Ni4PdPt (Pmmm) | DFT-r2SCAN | ρλ product along the least favorable axis: 7.83 ×10⁻¹⁶ Ω m² | charge-current spin polarization P_j: 35 %
Cr2MnFeN (P4/mmm) | DFT-r2SCAN | ρλ product along the least favorable axis: 13.1 ×10⁻¹⁶ Ω m² | charge-current spin polarization P_j: 41 %
Pd3RhSe8 (R-3m) | r2SCAN+rVV10 | ρλ product along the least favorable axis: 53.3 ×10⁻¹⁶ Ω m²
orthorhombic Zn2CaBa (Amm2, No. 38) | DFT-r2SCAN | ρλ product along the least favorable axis: 73.0 ×10⁻¹⁶ Ω m² | charge-current spin polarization P_j: 4 %
Ca2Pd6Ge (P-3m1) | DFT-r2SCAN | ρλ product along the least favorable axis: 24.4 ×10⁻¹⁶ Ω m²
Mn2Pt8P (P4/mmm) | DFT-r2SCAN | ρλ product along the least favorable axis: 13.6 ×10⁻¹⁶ Ω m² | charge-current spin polarization P_j: 29 %
monoclinic ZnCo4Mn (C2/m, No. 12) | DFT-r2SCAN | ρλ product along the least favorable axis: 12.0 ×10⁻¹⁶ Ω m² | charge-current spin polarization P_j: 82 %
BaMgZn2Si2 (P-3m1) | DFT-r2SCAN | ρλ product along the least favorable axis: 65.3 ×10⁻¹⁶ Ω m²